Computed values

formula, space group, system, method, surface energy [J/m2]
Cd3Zn2S3Se2, Imm2, "(100) surface, 8.1 Å film", Stillinger-Weber (force field), 0.9